Simulation summary

isolated Ru adatom on Cu(100) whose top layer contains Ga at a fraction of 1/4
functional: r²SCAN+rVV10
remark: the added element's arrangement is assumed
adatom–Cu bond length (shortest) at the lowest-barrier diffusion transition state: 2.34 Å
height h at the TS of the most favorable hop, above the top atom of the clean surface: 1.61 Å
Bader charge at the saddle point for the most favorable hop: 0.04 e
magnitude of the adatom's Hirshfeld spin moment at the transition state of the lowest-barrier hop: 2.34 μ_B